DFT results

Calculations on LaOF in F4̄3m with PBE yield a relative energy E_rel (reference: P4/nmm structure) of 61.47 meV atom⁻¹.

With r2SCAN, we obtain for tetragonal WO3 in P4/ncc (remark: doubtful: it includes the strain energy of another functional's geometry) a relative energy E_rel (reference: P4/nmm structure) of -2.17 meV atom⁻¹.

With rev-vdW-DF2, we obtain for CuO in Cmce a relative energy E_rel (reference: P4/nmm structure) of -32.74 meV atom⁻¹.

Calculations on ZrAg in P4/mmm with optB88-vdW (remark: doubtful: it includes the strain energy of another functional's geometry) yield a relative energy E_rel (reference: P4/nmm structure) of 88.52 meV atom⁻¹.

Calculations on FeSe in Fm3̄m with rev-vdW-DF2 (remark: not the ground state; doubtful) yield a relative energy E_rel (reference: P4/nmm structure) of 364.1 meV atom⁻¹.

With LDA, we obtain for WS₃ in P4̄2₁m a relative energy E_rel (reference: P4/nmm structure) of -90.49 meV atom⁻¹.

Calculations on CoNi in Pm3̄m with LDA (remark: doubtful: it includes the strain energy of another functional's geometry) yield a relative energy E_rel (reference: P4/nmm structure) of 171.3 meV atom⁻¹.

With PBE, we obtain for NiCu in Pm3̄m (remark: doubtful: it includes the strain energy of another functional's geometry) a relative energy E_rel (reference: P4/nmm structure) of 72.76 meV atom⁻¹.

Calculations on SnO in F4̄3m with LDA yield a relative energy E_rel (reference: P4/nmm structure) of 536.6 meV atom⁻¹.

With SevenNet-0 (machine-learned potential), we obtain for rhombohedral NiSe (remark: doubtful: it includes the strain energy of another functional's geometry) a relative energy E_rel (reference: P4/nmm structure) of -54.09 meV atom⁻¹.

With r2SCAN, we obtain for rhombohedral YOF in R-3m (started as R-3m) a relative energy E_rel (reference: P4/nmm structure) of -16.88 meV atom⁻¹.